First-principles data

Crystal; Case; Functional; Remark; Result
the aqueous cleavage of the Si-O bond of Si(CH3)3-OSiH3 (a cluster model of a low-k organosilicate) by H2O2 (keeping its O-O bond); 3 further explicit waters, etchant at 1 mol/L, associative path; PBE0-D3(BJ)/SMD//B3LYP-D4; this method missed its lab check; "G_rel of the reactant complex (RC) at 25 °C, with the infinitely separated reactants set to zero 27.6 kJ/mol; Gibbs free energy of the intermediate (adduct) relative to the separated reactants at 25 °C 136.7 kJ/mol; Gibbs energy ΔG of the post-reactive complex relative to the reactants at infinite separation (25 °C) 41.8 kJ/mol"
gas-phase reaction ZrMe(OMe)3 → Zr(OMe)3 + Me; -; ωB97M-V//PBE0-D3(BJ); not checked against measurements; "DH_298 (bond dissociation enthalpy) 301.5 kJ/mol; ΔrG (298 K, 1 bar) 252 kJ/mol; ΔrG (500 K, 1 bar) 218 kJ/mol; ΔrG (700 K, 1 bar) 183 kJ/mol"